We ran SG4 on Zr2Pt2GaAl in P-6m2 (+6.75% shear strain between [1-100] and [0001]) and found that its D(E) averaged from about 0.2 eV below to about 0.2 eV above EF is 0.548 states/eV per atom, its strain energy is 10.27 meV/atom and its τ is 3.077 GPa.

We ran PBEsol on Rh2CoPtAl4 in R-3m ((0001)-plane biaxial strain: +2%, cell clamped out of plane) and found that its D(E) averaged from about 0.2 eV below to about 0.2 eV above EF is 0.485 states/eV per atom, its spin polarization P close to the Fermi level is 20.15 %, its maximum atom-resolved spin moment is 0.695 μB, its strain energy is 14.37 meV/atom and its direction-averaged in-plane stress σip (positive for tension) is 8.624 GPa.

We ran TM on HfRh in P4/mmm and found that its D(E) averaged from about 0.2 eV below to about 0.2 eV above EF is 0.968 states/eV per atom and its ⟨vF⟩ is 4.963 10⁵ m/s.

When L10 VRh (+2% strain along [100], no Poisson relaxation) is calculated with optB88-vdW, the D(E) averaged from about 0.2 eV below to about 0.2 eV above EF is 1.171 states/eV per atom, the ⟨vF⟩ is 4.166 10⁵ m/s, the strain energy is 6.546 meV/atom and the σ (uniaxial, tension positive) is 7.362 GPa.

When FeSn4 in P4/mcc ((001) biaxial strain, ε = +0.5%) is calculated with optB88-vdW, the D(E) averaged from about 0.2 eV below to about 0.2 eV above EF is 0.433 states/eV per atom.

When RhPtCuAl3 in Pmm2 (lattice fixed to that of NiPtCuAl3) is calculated with r2SCAN, the D(E) averaged from about 0.2 eV below to about 0.2 eV above EF is 0.474 states/eV per atom.

We ran PBEsol on AlB2-type ZrB2 in P6/mmm and found that its D(E) averaged from about 0.2 eV below to about 0.2 eV above EF is 0.109 states/eV per atom.

We ran BEEF-vdW on Sr2RuFeO6 in C2/m (under uniaxial strain of -1% in the [100] direction) and found that its D(E) averaged from about 0.2 eV below to about 0.2 eV above EF is 0.535 states/eV per atom and its spin polarization P close to the Fermi level is 56.23 %.

When Cu6SiGe in Pmm2 is calculated with PBEsol, the D(E) averaged from about 0.2 eV below to about 0.2 eV above EF is 0.270 states/eV per atom.

We ran r2SCAN on Sr4In3Al in Pmm2 (applied [100]–[001] shear of +3.6%) and found that its D(E) averaged from about 0.2 eV below to about 0.2 eV above EF is 0.521 states/eV per atom, its strain energy is 1.691 meV/atom and its τ is 0.448 GPa.

We ran HISS on Sn2InTe4 in P2/m and found that its D(E) averaged from about 0.2 eV below to about 0.2 eV above EF is 0.287 states/eV per atom.

When FeIrCuZn in F-43m is calculated with optB88-vdW (remark: doubtful: the average over energy may be far from the value at the Fermi level itself, and can even change the other way), the D(E) averaged from about 0.2 eV below to about 0.2 eV above EF is 0.732 states/eV per atom.

When Ta3Sn in Pm-3n is calculated with PBEsol, the D(E) averaged from about 0.2 eV below to about 0.2 eV above EF is 1.155 states/eV per atom.

We ran PBEsol on Mn2SnGe in I4mm (+3% biaxial strain in the (001) plane) and found that its D(E) averaged from about 0.2 eV below to about 0.2 eV above EF is 0.793 states/eV per atom, its ⟨vF⟩ is 1.359 10⁵ m/s, its strain energy is 21.52 meV/atom and its direction-averaged in-plane stress σip (positive for tension) is 7.261 GPa.

We ran HLE17 on ZrSeTe in P21/m (at 4 GPa) and found that its D(E) averaged from about 0.2 eV below to about 0.2 eV above EF is 0.171 states/eV per atom.

We ran PBEsol on Y4CoNi3Sn2 in Cm and found that its D(E) averaged from about 0.2 eV below to about 0.2 eV above EF is 0.663 states/eV per atom.

We ran OFR2 on NbSe in P-6m2 (lattice fixed to that of NbS) and found that its D(E) averaged from about 0.2 eV below to about 0.2 eV above EF is 0.541 states/eV per atom and its ⟨vF⟩ is 5.814 10⁵ m/s.

When Ti2TaCu6 in P6/mmm (at 6 GPa) is calculated with LDA, the D(E) averaged from about 0.2 eV below to about 0.2 eV above EF is 0.483 states/eV per atom.

We ran r2SCAN on CoPtNi2Si4 in I4mm ((001) biaxial strain, ε = -2.4%) and found that its D(E) averaged from about 0.2 eV below to about 0.2 eV above EF is 0.293 states/eV per atom, its strain energy is 14.82 meV/atom and its direction-averaged in-plane stress σip (positive for tension) is -8.722 GPa.

When MnAu2Sn in Fm-3m (under uniaxial strain of +1.5% in the [111] direction) is calculated with MS1, the D(E) averaged from about 0.2 eV below to about 0.2 eV above EF is 0.256 states/eV per atom, the ⟨vF⟩ is 9.459 10⁵ m/s, the spin polarization P close to the Fermi level is -32.83 % and the maximum atom-resolved spin moment is 4.165 μB.

When TaTi in P4/nmm ((100) biaxial strain, ε = -3%) is calculated with SCAN, the D(E) averaged from about 0.2 eV below to about 0.2 eV above EF is 1.707 states/eV per atom, the ⟨vF⟩ is 3.448 10⁵ m/s, the strain energy is 17.20 meV/atom and the direction-averaged in-plane stress σip (positive for tension) is -4.609 GPa.

When Hf2ZrTi3Sn3 in Amm2 is calculated with BEEF-vdW, the D(E) averaged from about 0.2 eV below to about 0.2 eV above EF is 0.621 states/eV per atom.

When Hf2Ni4ZnGa in P-3m1 (under uniaxial strain of +0.8% in the [1-100] direction) is calculated with PBEsol, the D(E) averaged from about 0.2 eV below to about 0.2 eV above EF is 0.639 states/eV per atom, the strain energy is 0.398 meV/atom and the σ (uniaxial, tension positive) is 1.333 GPa.

When Sc5PdGa4 in P4/mmm is calculated with HSE06, the D(E) averaged from about 0.2 eV below to about 0.2 eV above EF is 0.300 states/eV per atom, the isotropic shear modulus μ (Hill approximation) is 37.74 GPa, the aggregate Young's modulus Y (VRH) is 98.87 GPa, the elastic tensor component C11 is 107.0 GPa, the elastic tensor component C12 is 83.17 GPa and the elastic tensor component C13 is 73.00 GPa.

We ran LDA on Sc4Ir3Pd in Cmmm and found that its D(E) averaged from about 0.2 eV below to about 0.2 eV above EF is 0.374 states/eV per atom.

We ran MS2 on Cu7Si2 in P-3m1 and found that its D(E) averaged from about 0.2 eV below to about 0.2 eV above EF is 0.237 states/eV per atom.

When Pd5Si in P-62m is calculated with r2SCAN, the D(E) averaged from about 0.2 eV below to about 0.2 eV above EF is 0.633 states/eV per atom.

We ran AM05 on Pt2Si3 in P63/mmc and found that its D(E) averaged from about 0.2 eV below to about 0.2 eV above EF is 0.293 states/eV per atom.

When TiVGe in I4/mmm (applied [100]–[001] shear of +2.25%) is calculated with r2SCAN, the D(E) averaged from about 0.2 eV below to about 0.2 eV above EF is 0.522 states/eV per atom, the strain energy is 2.103 meV/atom and the τ is 1.981 GPa.

We ran PBEsol on Fe3Ir2Ni5 in P3m1 (under uniaxial strain of +1.5% in the [0001] direction) and found that its D(E) averaged from about 0.2 eV below to about 0.2 eV above EF is 1.346 states/eV per atom, its spin polarization P close to the Fermi level is -20.22 %, its maximum atom-resolved spin moment is 2.550 μB, its strain energy is 2.537 meV/atom and its σ (uniaxial, tension positive) is 4.081 GPa.

We ran r2SCAN on Y2NiPdGa in Imm2 and found that its D(E) averaged from about 0.2 eV below to about 0.2 eV above EF is 0.597 states/eV per atom.

We ran LDA on HfVMo2N2 in Amm2 and found that its D(E) averaged from about 0.2 eV below to about 0.2 eV above EF is 0.695 states/eV per atom.